MnTcO₃ (manganese technetium oxide) [R3c], element: Tc by PBEsol+U+V (U and V by linear response) -> largest atomic magnetic moment from PBEsol+U+V 4.13 μB